Computed values

When the (110) surface of La3AuZn2 (P4/mmm) (10.5 Å film) is calculated with r2SCAN, the surface formation energy is 0.84 J m-2.